Computed values

crystal; symmetry; method; remark; bulk elastic modulus [GPa]
tetragonal MnPt8; I4/mmm; DFT-PBEsol; -; 269
rhombohedral BaCu2Si; R-3m; DFT-PBEsol; -; 65
tetragonal C3NTi4V4; I4mm; MACE-MPA-0 (machine-learned potential); -; 233
trigonal CoIn2Pd2; P3m1; PET-OMat-S (machine-learned potential); -; 100
rhombohedral CuIO2Sr2; R-3m; PET-OMAD-S (machine-learned potential); -; 46
rhombohedral Cd3MgS2Te2; R3m; DFT-PBEsol; -; 47
trigonal Al5As5GaSb; P3m1; DFT-PBEsol; -; 67
trigonal BaCa2O2SrTe2; P3m1; MACE-MPA-0 (machine-learned potential); -; 35
rhombohedral Al2B2GaSb5; R3m; PET-MAD-S 1.6 (machine-learned potential); -; 63
rhombohedral AlAs3In4Sb2; R3m; MACE-MPA-0 (machine-learned potential); -; 47
tetragonal AlCd2CuSe4; I-42m; DFT-PBEsol; -; 61
trigonal In2Mg2Se5; P-3m1; rev-vdW-DF2; -; 35
Ga3AlP2Sb2; R3m; DFT-PBEsol; -; 63
tetragonal Al3Nb; P4/mmm; DFT-r2SCAN; -; 115
orthorhombic Ga2W; Cmcm; DFT-PBEsol; -; 179
orthorhombic MgPtSc; Cmcm; BEEF-vdW; -; 92
cubic CaGa2O4; Fd-3m; BEEF-vdW; -; 139
cubic Ba2IrO6Zn; Fm-3m; MACE-MPA-0 (machine-learned potential); not the ground state; 114
tetragonal Al8CoFeHf2; I4/mmm; DFT-r2SCAN; -; 122
Al2SiSe; I-42d; DFT-r2SCAN; -; 66
orthorhombic AuPd2V; Fmmm; PET-OMat-S (machine-learned potential); -; 158
rhombohedral IrLiTe2; R-3m; DFT-PBEsol; -; 46
monoclinic MgO16W4Zn3; P2; DFT-PBEsol; -; 153
triclinic CdHg3O6Zn2; P1; DFT-r2SCAN; -; 96